{"compound": "Mn3NiH (manganese nickel hydride)", "space_group": "P-4m2, No. 115", "method": "DFT (r2SCAN)", "net magnetization [μB/atom]": 0.0}
{"compound": "LiPd4H3", "space_group": "I-4m2", "method": "DFT (PBEsol)", "net magnetization [μB/atom]": 0.0}
{"compound": "MnBe2 intermetallic", "space_group": "P63/mmc, No. 194", "method": "DFT (r2SCAN)", "net magnetization [μB/atom]": 0.0}
{"compound": "ScZrBe2C2 (scandium zirconium beryllium carbide)", "space_group": "P-6m2, No. 187", "method": "DFT (r2SCAN)", "net magnetization [μB/atom]": 0.0}
{"compound": "cubic BN", "method": "hybrid DFT (HSE06)", "net magnetization [μB/atom]": 0.0}
{"compound": "Hf2Re3Co", "space_group": "R-3m", "method": "DFT (r2SCAN)", "net magnetization [μB/atom]": 0.3}
{"compound": "LiSnP (lithium tin phosphide)", "space_group": "P63mc, No. 186", "method": "DFT (r2SCAN)", "net magnetization [μB/atom]": 0.0}
{"compound": "Ca2Au intermetallic", "space_group": "I4/mmm, No. 139", "method": "DFT (PBEsol)", "net magnetization [μB/atom]": 0.0}
{"compound": "Hg2ILiS2", "space_group": "Cmc21, No. 36", "method": "DFT (r2SCAN)", "net magnetization [μB/atom]": 0.0}
{"compound": "NaRaF3 (sodium radium fluoride)", "space_group": "R-3c, No. 167", "method": "r2SCAN+rVV10", "net magnetization [μB/atom]": 0.0}
{"compound": "Ti2Ir2ZnSn2 intermetallic", "space_group": "P-4m2, No. 115", "method": "DFT (r2SCAN)", "net magnetization [μB/atom]": 0.0}
{"compound": "CsBeH3 (cesium beryllium hydride)", "space_group": "Pmmn, No. 59", "method": "r2SCAN+rVV10", "net magnetization [μB/atom]": 0.0}